Calculated properties

intermetallic RuRhAl2 in P4/mmm was studied in DFT (PBEsol), where its average DOS within approximately ±0.4 eV of the Fermi level equals 0.414 states/eV per atom.
Within PBEsol+D3(BJ), BiSbTe3 in Immm is found to have an average DOS within approximately ±0.4 eV of the Fermi level of 0.663 states/eV per atom.